t-zirconium(IV) oxide, +1.5% uniaxial strain along [110], other dimensions held; rigid-ion Morse (force field) (remark: doubtful); energy relative to the unstrained structure: 5.054 meV atom⁻¹; applied uniaxial stress (σ > 0 for tension): 9.703 GPa
indium gallium antimonide In4GaSb5 (R3m), +0.5% uniaxial strain along [11-20]; PBE; energy relative to the unstrained structure: 0.135 meV atom⁻¹; applied uniaxial stress (σ > 0 for tension): 0.259 GPa
BaCaSb4O12 (P-31m), +0.8% biaxial strain in the (0001) plane; PBEsol; energy relative to the unstrained structure: 1.504 meV atom⁻¹; average in-plane stress (σxx + σyy)/2 (tensile > 0): 2.188 GPa
GeSi2N4 (P2_1/m), +0.8% uniaxial strain along [010]; GFN1-xTB (tight binding); energy relative to the unstrained structure: 0.657 meV atom⁻¹; applied uniaxial stress (σ > 0 for tension): 2.361 GPa
Ge5Si2C3 (R3m), +3.6% shear strain between [0001] and [11-20]; PET-OMat-S (machine-learned potential); energy relative to the unstrained structure: 3.254 meV atom⁻¹; shear stress: 1.885 GPa
Zn-Sn-Bi compound ZnSnBi2 (R3m), +1.5% shear strain between [11-20] and [0001]; PET-MAD-S 1.6 (machine-learned potential); energy relative to the unstrained structure: 0.279 meV atom⁻¹; shear stress: 0.193 GPa
Pd-Ag compound PdAg3 (I4/mmm), +3% uniaxial strain along [001]; EAM (force field); energy relative to the unstrained structure: 2.462 meV atom⁻¹; applied uniaxial stress (σ > 0 for tension): 1.633 GPa
HfNiGeSi (Pm), +2.4% biaxial strain in the (001) plane; PET-OMat-S (machine-learned potential); energy relative to the unstrained structure: 7.836 meV atom⁻¹; average in-plane stress (σxx + σyy)/2 (tensile > 0): 3.035 GPa
Al-Ni compound Al3Ni2 (R-3m), +2% uniaxial strain along [0001], other dimensions held; EAM (force field); energy relative to the unstrained structure: 3.196 meV atom⁻¹; applied uniaxial stress (σ > 0 for tension): 3.542 GPa
GaI3O9 (P63), +1.2% biaxial strain in the (0001) plane; CHGNet 0.3.0 (machine-learned potential); energy relative to the unstrained structure: 0.722 meV atom⁻¹; average in-plane stress (σxx + σyy)/2 (tensile > 0): 0.646 GPa
tantalum niobium vanadium nitride Ta2NbV3N6 (P-6), +2% biaxial strain in the (0001) plane; MACE-MPA-0 (machine-learned potential); energy relative to the unstrained structure: 12.26 meV atom⁻¹; average in-plane stress (σxx + σyy)/2 (tensile > 0): 8.956 GPa
Ag5CuSn2 (Pm), +2.4% biaxial strain in the (001) plane; PET-MAD-S 1.6 (machine-learned potential); energy relative to the unstrained structure: 5.260 meV atom⁻¹; average in-plane stress (σxx + σyy)/2 (tensile > 0): 1.915 GPa
thorium technetium silicide ThTc2Si2 (I4/mmm), +1.6% biaxial strain in the (001) plane, other dimensions held; SevenNet-l3i5 (machine-learned potential); energy relative to the unstrained structure: 9.292 meV atom⁻¹; average in-plane stress (σxx + σyy)/2 (tensile > 0): 4.985 GPa
cubic perovskite barium metatitanate, -3% biaxial strain in the (111) plane; PET-MAD-S 1.6 (machine-learned potential); energy relative to the unstrained structure: 28.87 meV atom⁻¹; average in-plane stress (σxx + σyy)/2 (tensile > 0): -12.66 GPa
hafnium zirconium oxide Hf3ZrO8 (P-4m2), +1% biaxial strain in the (100) plane; PET-MAD-S 1.6 (machine-learned potential); energy relative to the unstrained structure: 2.167 meV atom⁻¹; average in-plane stress (σxx + σyy)/2 (tensile > 0): 2.975 GPa
Ge5Si9 (R3m), -4.5% biaxial strain in the (0001) plane; Tersoff (force field); energy relative to the unstrained structure: 57.41 meV atom⁻¹; average in-plane stress (σxx + σyy)/2 (tensile > 0): -10.21 GPa
SiZrO4 (I-4m2), -3.6% biaxial strain in the (001) plane; SevenNet-l3i5 (machine-learned potential); energy relative to the unstrained structure: 25.42 meV atom⁻¹; average in-plane stress (σxx + σyy)/2 (tensile > 0): -9.714 GPa
rutile WO2 (P42/mnm), +2.4% biaxial strain in the (001) plane; PBEsol; energy relative to the unstrained structure: 26.17 meV atom⁻¹; average in-plane stress (σxx + σyy)/2 (tensile > 0): 15.78 GPa
Cu-Ni-Sn compound Cu2Ni3Sn2 (Cm), +2.4% biaxial strain in the (100) plane, other dimensions held; PET-OMAD-S (machine-learned potential); energy relative to the unstrained structure: 14.44 meV atom⁻¹; average in-plane stress (σxx + σyy)/2 (tensile > 0): 6.182 GPa
BaSrHfSnO6 (Pmmm), +1.6% uniaxial strain along [010]; PET-OMAD-S (machine-learned potential); energy relative to the unstrained structure: 2.509 meV atom⁻¹; applied uniaxial stress (σ > 0 for tension): 3.617 GPa
Si5CGe4 (R3m), -1% uniaxial strain along [0001]; MACE-MPA-0 (machine-learned potential); energy relative to the unstrained structure: 0.772 meV atom⁻¹; applied uniaxial stress (σ > 0 for tension): -1.273 GPa
Zn7Se2Te5 (R3m), -2.4% biaxial strain in the (0001) plane; PET-OMat-S (machine-learned potential); energy relative to the unstrained structure: 10.19 meV atom⁻¹; average in-plane stress (σxx + σyy)/2 (tensile > 0): -2.517 GPa
TiNiSi (F-43m), -3.6% biaxial strain in the (110) plane; PBE; energy relative to the unstrained structure: 42.35 meV atom⁻¹; average in-plane stress (σxx + σyy)/2 (tensile > 0): -13.64 GPa
Sr3MgPtO6 (R-3c), +1.6% uniaxial strain along [1-100]; LDA; energy relative to the unstrained structure: 1.652 meV atom⁻¹; applied uniaxial stress (σ > 0 for tension): 2.747 GPa